| crystal | symmetry | system | theory | remark | result |
|---|---|---|---|---|---|
| tetragonal Pt3Ga | P4/mbm | at the r2SCAN equilibrium geometry | r2SCAN + Boltzmann transport with a constant relaxation time | this method missed its lab check on Hall coefficients for a constant mean free path; the mean Hall coefficient's sign depends on the scattering that is assumed | initial slope dρ_H/dB of the ordinary Hall resistivity for B ∥ a at 295 K (negative if electron-like) 0.809 ×10⁻¹⁰ m³/C; ordinary weak-field Hall coefficient at 295 K with the field along the c axis (negative for electron-like carriers) 2.77 ×10⁻¹⁰ m³/C; orientationally averaged weak-field ordinary Hall coefficient at 295 K 1.46 ×10⁻¹⁰ m³/C |
| β-silicon nitride | - | Nb_Si, N↑ − N↓ equivalent to 1 μB at q = 0 and 2 μB at q = -1 | HISS | from an extrapolated curve; such barriers missed their lab check, and real ones can be far lower | classical e⁻ capture barrier (CCD curve crossing, q_initial = 0) 0.62 eV |
| 1,2,4-triazole adsorbed on hydroxylated monoclinic HfO2(-111), with 2.3 terminal OH and 2.3 bridging OH per nm² | - | coverage 0.76 × 10¹⁴ cm⁻², molecular state | r2SCAN+rVV10 | not checked against measurements | adsorption energy (negative if bound) -1.66 eV |
| hexagonal CaNi2Si | P63/mmc | - | RPBE | not checked against measurements | a-axis ρ₀λ figure of merit in the constant-mean-free-path approximation 7.49 ×10⁻¹⁶ Ω m²; ρ₀λ product along c (constant mean free path approximation) 35.2 ×10⁻¹⁶ Ω m²; product of bulk resistivity and electron mean free path, averaged over current directions, with constant mean free path 10.2 ×10⁻¹⁶ Ω m² |
| clean anatase-TiO2(101) slab | - | surface Ti atom (bonded to 5 O, and to N of the adsorbate; 0.4 Å below the adsorbate-free surface's top heavy atom) beside the adsorbed product of the step SiMe3(NMe2) → SiMe3* + NMe2*, areal coverage of 0.86 per square nanometer | r2SCAN on r2SCAN+rVV10 geometries | the product may have lower forms | Bader charge on Ti in the ground state 2.25 e; final-state Bader charge of Ti, including the core-hole charge 2.02 e |
| bare TiN(100) slab | - | reaction Ru(tmm)(CO)3 → Ru(tmm)(CO)2* + CO* (Ru(tmm)(CO)3 = tricarbonyl(trimethylenemethane)ruthenium) at a full inhibitor layer of aniline (bound by aniline → C6H6N* + ½ H2; 4.5 per nm²), surface cell area 1.78 nm² | optB88-vdW//r2SCAN+rVV10 | not checked against measurements; from a constrained structure, not a true saddle; its electronic state is in doubt; the inhibitors move aside, over an unknown barrier | transition-state energy relative to the separated reactants 4.18 eV; ETS − EIS, with the adsorbed state as initial state (IS) 4.71 eV; shift of the transition-state energy by the inhibitor, inhibited less uninhibited surface, each at its best site 4.75 eV |
| unimolecular dissociation pathway TeO(OH)2⁻ → OH⁻ + TeO(OH) in vacuum | - | - | ωB97M-V//ωB97X-D3(BJ) | not checked against measurements | energy change on dissociation at 0 K 2.62 eV |
| gaseous La(OMe) | - | name: methoxolanthanum | binary-encounter-Bethe (BEB) theory on Hartree-Fock orbitals with an ωB97M-V threshold | not checked against measurements; its ionization threshold is unsure; Hartree-Fock's electronic state may differ from DFT's | total electron-impact ionization cross section at 50 eV 12.2 Å²; total electron-impact ionization cross section at 70 eV 11.9 Å²; total electron-impact ionization cross section at 100 eV 10.9 Å²; total electron-impact ionization cross section at 200 eV 8.20 Å²; total electron-impact ionization cross section at 500 eV 4.67 Å²; total electron-impact ionization cross section at 1000 eV 2.80 Å² |
| a-InGaZnO4 (low density, 5.53 g/cc) | - | O atom (bonded to 1 In, 1 Ga and 2 Zn; to 1 In, 1 Ga and 1 Zn without the defect; 3.34 Å from the defect) at an O vacancy (charge 0; the missing O was bonded to 2 In and 1 Ga; nearest metals In at 1.5 Å, Ga at 1.7 Å, In at 2.5 Å, Zn at 3.2 Å and In at 3.5 Å) | r2SCAN | such values missed their lab check; a learned potential made the glass; the sign means little, as η is near 1 | ¹⁷O quadrupole coupling constant (C_Q) 2.69 MHz; electric field gradient asymmetry parameter 0.92 |
| ligand-exchange pathway from TiF4 + Al(CH3)3 to Ti(CH3)F3 + Al(CH3)2F in the gas phase | - | - | r2SCAN-D4//ωB97X-D3(BJ) | not checked against measurements | heat of reaction ΔH at 298 K -6.5 kJ mol⁻¹ |
| the reaction CH3CH* → CH2CH* + H* on Si-terminated Mo5Si3(110) | - | - | r2SCAN+rVV10//rev-vdW-DF2 | the same calculation in rev-vdW-DF2 missed its lab check | activation energy (Ea) relative to the adsorbed reactant state 0.93 eV |
| ligand-exchange pathway from RhF6 + Al(CH3)3 to Rh(CH3)F5 + Al(CH3)2F in the gas phase | - | - | PBE0-D3(BJ)//ωB97X-D3(BJ) | not checked against measurements; a species has a lower, rearranged form; a species is a high-lying quartet, not what would really form | heat of reaction ΔH at 298 K -261.0 kJ mol⁻¹ |
| isolated Sb adatom on Ag(111) | - | - | transition-state theory on PBEsol with r2SCAN+rVV10's prefactor | the same calculation in r2SCAN+rVV10 missed its lab check on barriers; only a scale, as the barrier is under 3 kT | single-path hopping rate in the most favourable direction at 25 °C 9.3e+10 s⁻¹; single-path hopping rate in the most favourable direction at 100 °C 1.7e+11 s⁻¹; single-path hopping rate in the most favourable direction at 250 °C 3.2e+11 s⁻¹; single-path hopping rate in the most favourable direction at 400 °C 4.6e+11 s⁻¹ |
| Σ5 (310)[001] symmetric tilt CSL boundary in L1₂ Al3Sc with Sc substituted by W | - | A = 1.06 nm² per solute | RPBE | not checked against measurements | E_seg at the most stable segregation site, relative to a substitutional site in bulk Al3Sc (negative if bound) -0.71 eV |
| Si(100)-(2×1), with one H on each dimer atom | - | band of the rock of CH2 bonded to C and N (mixed with the rock of CH3 bonded to C; one mode per cell) at the reacting site after the step Si-H* + Hf(NEtMe)4 → Si-NEtMe* + HfH(NEtMe)3, 1.2 nm² cell | rev-vdW-DF2 | not checked against measurements; the product may have lower forms | surface-normal component of the infrared intensity per cell 1.3 km/mol |
| 180° domain wall on the (11-20) plane in wurtzite Al0.833Sc0.167N | - | armchair IDB, one randomly generated alloy supercell, N = 240 sites | r2SCAN+rVV10 | - | mean bond length dav of Al away from the domain wall 1.901 Å; mean bond length dav of Sc away from the domain wall 2.059 Å; d_mean(Al) at the domain wall 1.895 Å; d_mean(Sc) at the domain wall 2.052 Å |